Cu4MgZnGe2O8 (space group P2/m) was studied in GGA-PBEsol, where its shear modulus equals 60 GPa and its Young's modulus equals 158 GPa.
Te7S2 (space group C2, monoclinic) (temperature: 300) was studied in derived from AMSET without the carriers' screening of phonons (r2SCAN's bands fitted to HSE06's, with spin-orbit coupling), and from the phonons' Boltzmann equation (r2SCAN+rVV10), where its peak figure of merit with electrons at 300 K for the calculated lattice equals 0.32.
Within GGA-PBEsol, Zr4B4BiS (space group P-6m2, hexagonal) is found to have an energy of formation of -1.04 eV/atom.
The (102) surface of KBa3Zr2Nb2O12 (space group P-4m2) was studied in r²SCAN, where its surface energy equals 1.37 J/m2.
Within r2SCAN+rVV10, Li2PdH6 (space group Fm-3m, cubic) is found to have a volume of 8.1 Å³/atom.
Co2Al9 (space group P21/c) was studied in r²SCAN, where its density equals 3.71 g/cm³, its energy above competing phases equals -17 meV/atom, its cohesive energy equals 4.08 eV/atom and its states at Fermi level equals 0.23 per eV per atom. When Co2Al9 (P21/c) is measured, the density is 3.67 g/cm³ (monoclinic) and the cohesive energy is 3.88 eV per atom (monoclinic, derived from measured formation enthalpy and elemental cohesive energies).
Al2CrMoO6 (space group P-3m1) was studied in r2SCAN+U, where its energy of formation equals -2.75 eV/atom.
Within r2SCAN+rVV10, W2TeS3 (space group R3m) (temperature: 300) is found to have a lattice thermal conductivity along c at 300 K by the Boltzmann equation in r2SCAN of 2.31 W/(m K).
GaAlTe2 (space group P63mc, hexagonal) was studied in r2SCAN+rVV10, where its net moment equals 0.00 μB/atom.
Within r²SCAN, Li2NiGa3 (space group P-3m1) is found to have a net moment of 0.00 μB/atom.
Na3TlF6 (space group P31c) was studied in r2SCAN+rVV10, where its volume equals 14.1 Å³/atom.
TiSnF6 (space group C2) was studied in r²SCAN, where its volume equals 14.8 Å³/atom.